First-principles data

W2Mo2S5Te3 (space group P3m1), Bi_Te (site 3 of 3), 1 in every 9 substituted by rev-vdW-DF2 => energy of substitution 1.17 eV
La4Ge2As (space group I-42d), Al_Ge, 1 in every 8 substituted by DFT (LDA) (remark: doubtful: it includes the strain energy of another functional's geometry) => energy of substitution 1.60 eV
CaYO2Cl (space group C2/m), I_Cl, 1 in every 6 substituted by r2SCAN+D3(BJ)-ATM (remark: doubtful: it includes the strain energy of another functional's geometry) => energy of substitution 1.17 eV
In4NPAs2 (space group Pmm2), Sn substituting for In (next to 1 N), 1 in 16 by PET-OMat-S (machine-learned potential) => energy of substitution 0.23 eV
Sc2InAl3N6 (space group Pmm2), P_N (next to 4 Al and 2 In), 1 in every 24 substituted by DFT-r2SCAN => energy of substitution 3.75 eV
Ti5Co3 (space group P4/mmm), Ni_Co (13-fold site), 1 in every 12 substituted by MACE-MPA-0 (machine-learned potential) => energy of substitution 0.10 eV
Co2Al5 (space group P63/mmc), Cd substituting for Al (next to 10 Al and 3 Co), 1 in 20 by DFT (LDA) (remark: doubtful: it includes the strain energy of another functional's geometry) => energy of substitution 1.19 eV
wolframite-type scandium tantalate, Hf_Sc, 1 in every 4 substituted by DFT-PBEsol => energy of substitution 1.70 eV